Computed values

formula  space group  case  method  remark  result
NbNiB2  Pnma  (001) surface, 8.1 Å film  HSE06 hybrid DFT  -  density of states N(E) averaged over approximately EF ± 0.2 eV 0.430 states/eV per atom
MgAu2AgAl2  P-3m1  -  BLYP  -  density of states N(E) averaged over approximately EF ± 0.2 eV 0.251 states/eV per atom
Zr2ScN3  -  film with its surfaces parallel to the (10-10) planes, ~11 Å thick ({211} of the parent cubic lattice), outermost N replaced by C  DFT-LDA  -  density of states N(E) averaged over approximately EF ± 0.2 eV 0.495 states/eV per atom
Zr2Sc6O  C2/m, monoclinic  -  TM  -  density of states N(E) averaged over approximately EF ± 0.2 eV 1.486 states/eV per atom
In4Pd(101) surface  P4/nbm, tetragonal  6.4 Å thin film  r2SCAN meta-GGA  -  density of states N(E) averaged over approximately EF ± 0.2 eV 0.438 states/eV per atom
PtVTiSe6  Cm, monoclinic  nanosheet, 2 monolayers  r²SCAN+D3(BJ)  -  density of states N(E) averaged over approximately EF ± 0.2 eV 0.186 states/eV per atom; spin polarization around the Fermi energy 54.83 %; maximum local spin moment 1.359 μB
AlOs(110) surface  Pm-3m, cubic  12.7 Å thin film  HSEsol  -  density of states N(E) averaged over approximately EF ± 0.2 eV 0.615 states/eV per atom
GaInAg2Ca4(11-20) surface  R-3m, rhombohedral  10.4 Å thin film  HSE06 hybrid DFT  -  density of states N(E) averaged over approximately EF ± 0.2 eV 0.556 states/eV per atom
Bi4ScMg2Ba2(001) surface  C2/m, monoclinic  7.2 Å thin film  r2SCAN meta-GGA  doubtful  density of states N(E) averaged over approximately EF ± 0.2 eV 0.483 states/eV per atom
Al2GaAuLa  -  film with its surfaces parallel to the (100) planes, ~9 Å thick ({100} of the parent tetragonal lattice), outermost Al replaced by Zn  HSE06 hybrid DFT  -  density of states N(E) averaged over approximately EF ± 0.2 eV 0.437 states/eV per atom
W2VSi6(110) surface  I4/mmm, tetragonal  6.7 Å thin film  HSE06 hybrid DFT  -  density of states N(E) averaged over approximately EF ± 0.2 eV 0.495 states/eV per atom
In5NiRh4(110) surface  P4/mmm, tetragonal  4.4 Å thin film  HSEsol  -  density of states N(E) averaged over approximately EF ± 0.2 eV 0.368 states/eV per atom